Compound  Symmetry  Functional  Remark  Alloy formation enthalpy from the Amm2 parent compounds Ga4P3As and Al4P3As [meV/atom]
ordered Al0.5Ga0.5P0.75As0.25  Amm2  HSE03  doubtful: it includes the strain energy of another functional's geometry  2.256
AlGa3P3As  Amm2  HSE03  doubtful: it includes the strain energy of another functional's geometry  -2.200